DFT results

Compound; Case; Functional; Lowest of the three H normal-mode frequencies in a rigid host [1/cm]; H vib. freq. (fixed host, 2nd highest of 3 modes) [1/cm]; Highest of the three vibrational frequencies of H (host atoms fixed) [1/cm]
H at a subsurface interstitial site of the Si-terminated hexagonal-phase MoSi2(10-11) surface; most stable subsurface site within 2.15 Å of the surface, 1.4 H per nm²; rev-vdW-DF2; 430; 707; 820